Computed values

Formula  Symmetry  System  Method  Remark  Result
tetragonal AlCuO2  P42/mmc  -  DFT-HSE06  -  calculated E_g (direct) 4.17 eV
rhombohedral Al2NiGeO6  R3  -  r²SCAN+U  the magnetic order is undecided  magnetization M 0.00 μ_B/atom
Co3MnO6  R3  -  r²SCAN+U  -  maximum on-site magnetic moment 2.66 μ_B; saturation magnetisation μ_0M_s 0.00 T; energy change from FM to the most stable non-FM ordering -17 meV per magnetic atom
LaAcMo2N6  Pm  -  r²SCAN+D4  -  magnetization M 0.00 μ_B/atom
tetragonal GaYSi  I-4m2  -  DFT-r2SCAN  -  density 5.26 g/cm^3; E_coh 4.60 eV/atom; total DOS at the Fermi energy 0.15 per eV per atom
cubic Rh6TiMgB  F-43m  no spin  DFT-r2SCAN  -  cell volume per atom 13.5 Å^3/atom
tetragonal IrFe2P  I-4  -  DFT-r2SCAN  -  magnetization M 1.37 μ_B/atom
orthorhombic Mn2Sc  Cmcm  -  DFT-r2SCAN  -  incompressibility 66 GPa